Calculated properties

clean W(110) surface, reaction Hf(NMe2)4 → C8H23HfN4* + H* (by C-H scission; Hf(NMe2)4 = tetrakis(dimethylamido)hafnium) at a full inhibitor layer of butylsilane (bound by SiH3(nBu) → SiC4H11* + ½ H2; 4.7 per nm²), surface cell area 1.48 nm², p = 10 Pa / transition-state theory on rev-vdW-DF2//r2SCAN+rVV10 (remark: not checked against measurements; a product has no bond to the surface, and might desorb; with estimated vibrations) / base-10 logarithm of the reverse rate coefficient in s⁻¹ at 250 °C 2.5
hydroxylated monoclinic ZrO2(-111), with 4.5 bridging OH per nm², carrying the product of Mo(C6H6)2 → Mo(C6H6)* + C6H6, reaction Mo(C6H6)* + H2 → MoH(C6H6·H)*, simulation cell cross-section 1.33 nm² / HSE06-D3(BJ)//r2SCAN+rVV10 (remark: not checked against measurements; the precursor's own reaction is doubtful) / ΔE_rxn (separated reactants → adsorbed products) -0.52 eV
hydroxylated (-111) surface of monoclinic HfO2 with terminal and bridging OH coverages of 2.3 and 2.3 nm⁻², respectively, reaction MoO2Cl2 → MoO2Cl* + Cl* at a full inhibitor layer of (dimethylamino)trimethylsilane (bound by SiMe3(NMe2) + H* → SiC3H9* + C2H7N; 3.1 per nm²), surface cell area 1.31 nm², p = 10 Pa / transition-state theory on rev-vdW-DF2//r2SCAN+rVV10 (remark: not checked against measurements; from a constrained structure, not a true saddle; in the adsorbed product the ligand only bridges to the surface; the product can fall back, so it assumes a further step that takes 1 s; the top may be a constrained point on the way into the layer; the top of the way in, as none of the reaction's own was located; with estimated vibrations) / log10(net TOF / s⁻¹) at 250 °C, without competing reactions -12.5 / log10(net TOF / s⁻¹) at 400 °C, without competing reactions -12.7 / log10(net TOF / s⁻¹) at 550 °C, without competing reactions -12.7
amorphous Al2O3 surface bearing 7.2 OH groups per nm², reaction O-H* + ZnEt2 → O-ZnEt* + C2H6 (ZnEt2 = diethylzinc) at a full inhibitor layer of aniline (bound by aniline + OH* → C6H6N* + H2O; 4.5 per nm²), less one molecule per cell,, simulation cell cross-section 1.11 nm² / rev-vdW-DF2//r2SCAN+rVV10 (remark: not checked against measurements; one patch of a glass that a learned potential made; the slab has a lower form) / TS energy relative to separated reactants 0.52 eV / change in transition-state energy due to the inhibitor (inhibited − uninhibited, most favorable site on each) 0.94 eV / ΔE_rxn (separated reactants → adsorbed products) -1.05 eV / reaction energy including product desorption, relative to the separated reactants -1.34 eV
clean (100)-oriented TiN surface, reaction C2H5* + H2 → C2H6 + H* at a full inhibitor layer of iodoethane (bound by EtI → C2H5* + I*; 1.7 per nm²), surface cell area 1.78 nm², p = 10 Pa / transition-state theory on r2SCAN+rVV10 (remark: this method missed its lab check on layers' densities and losses) / log10[k_des(product) (s⁻¹)] at 250 °C 10.9 / log10 of the reactive sticking probability at 250 °C -7.4
bare Mo(110), reaction C3H10NSi* → CH3* + C2H7NSi* at a full inhibitor layer of hexamethyldisilazane (bound by SiMe3(NHSiMe3) → SiC3H10N* + SiC3H9*; 1.3 per nm²), 1.54 nm² cell / transition-state theory on optB88-vdW//r2SCAN+rVV10 (remark: r2SCAN+rVV10 missed its lab check on layers' densities and losses; with estimated vibrations) / Arrhenius Ea of the forward reaction at 250 °C 0.97 eV / common logarithm of the forward-reaction rate coefficient in s⁻¹ at 250 °C 3.1 / log₁₀ of the forward reaction rate per surface site (s⁻¹) at 250 °C, back reaction ignored 3.1
amorphous SiO2 surface bearing 4.1 OH groups per nm², HfCl4 adsorbed on a full inhibitor layer of (dimethylamino)dimethyl(3,3,3-trifluoropropyl)silane (bound by SiMe2(C2H4CF3)(NMe2) + H* → SiC5H10F3* + C2H7N; 2.1 per nm²), less one molecule per cell,, simulation cell cross-section 1.45 nm² / r2SCAN+rVV10 (remark: one patch of a glass that a learned potential made; the slab has a lower form) / nearest-neighbor distance from the molecule's Hf to surface O 2.38 angstrom / height of the precursor Hf atom above the topmost heavy atom of the undisturbed layer -2.8 angstrom / total Bader charge of the adsorbed molecule -0.02 e
clean Cu(111) surface, reaction Ru(EtCp)2 → Ru(EtCp)* + EtCp* (Ru(EtCp)2 = bis(ethylcyclopentadienyl)ruthenium) at a full inhibitor layer of p-toluidine (bound by toluidine → C7H8N* + ½ H2; 4.0 per nm²), surface cell area 1.48 nm², p = 10 Pa / transition-state theory on r2SCAN+rVV10 (remark: not checked against measurements; a surface atom is drawn up, over an unknown barrier; from a constrained structure, not a true saddle; the inhibitors move aside, over an unknown barrier; with estimated vibrations) / log10 of the first-order pre-exponential factor for reaction of the adsorbed species in s⁻¹ at 250 °C 13.9 / common logarithm of the forward reaction rate coefficient (per second, from the adsorbed state) at 250 °C -26.7